vdW-DF-cx run on CuNiRhZn [F-43m], (110)-oriented surface, 4.1 Å thick film (remark: doubtful: it includes the strain energy of another functional's geometry) finished: E_surf = 2.22 J/m²
HSE run on As2CdCs2Sr [P-4m2], Ra-on-Cs substitution, substituted fraction x = 1/8 finished: substitutional energy = 0.06 eV
HSE run on CN3Zr4 [P-3m1], (11-20)-oriented surface, 6.4 Å thick film (remark: doubtful: it includes the strain energy of another functional's geometry) finished: E_surf = 2.69 J/m²
GGA-PBEsol run on Ta2W3 [Fmmm] finished: average volume per atom = 16.3 A^3/atom